Computed values

gas-phase DEA reaction AlHCl2 + e⁻ → AlHCl⁻ + Cl by ωB97M-V//ωB97X-D3(BJ) (remark: not checked against measurements) => thermochemical onset at 0 K 3.47 eV
gas-phase dissociative electron attachment e⁻ + WCp2H2 → WCp2H + H⁻ by PBE0-D3(BJ)//ωB97X-D3(BJ) (remark: not checked against measurements) => thermochemical onset at 0 K 2.43 eV
gas-phase dissociative ionization e⁻ + BMe2(OiPr) → BMe(OiPr) + CH3⁺ + 2 e⁻ by ωB97M-V//ωB97X-D3(BJ) (remark: not checked against measurements) => thermochemical onset at 0 K 14.16 eV
reaction ZrF4(AsH3)(g) + e⁻ → ZrF4⁻(g) + AsH3(g) by ωB97M-V//ωB97X-D3(BJ) (remark: not checked against measurements) => thermochemical onset at 0 K -0.27 eV
gas-phase dissociative electron attachment e⁻ + Si(nPr)Cl → SiCl + nPr⁻ by r²SCAN-D4//ωB97X-D3(BJ) (remark: not checked against measurements) => thermochemical onset at 0 K 2.91 eV
TeO2Br⁺ (rearranged) + Br + 2e⁻ channel in the electron ionization of gas-phase TeO2Br2 by CCSD(T)//ωB97X-D3(BJ) (remark: not checked against measurements) => thermochemical onset at 0 K 11.25 eV
the gas-phase dissociative ionization e⁻ + CF2Cl2 → CF2Cl + Cl⁺ + 2 e⁻ by PBE0-D3(BJ)//ωB97X-D3(BJ) => thermochemical onset at 0 K 16.34 eV
the gas-phase dissociative electron attachment e⁻ + In(OSiH3) → In + SiH3O⁻ by ωB97M-V//ωB97X-D3(BJ) (remark: not checked against measurements) => thermochemical onset at 0 K 1.21 eV